Simulation summary

When tetragonal NbPd5Zn (P4/mmm, #123) is calculated with PET-OMat-S (machine-learned potential), the K_0 is 144 GPa.